DFT results

Al2As2GaP (P3m1), under uniaxial strain of +1% in the [0001] direction, other dimensions fixed / GFN1-xTB (tight binding) / energy relative to the unstrained structure: 0.841 meV atom⁻¹ / stress along the uniaxial loading direction (positive for tension): 1.138 GPa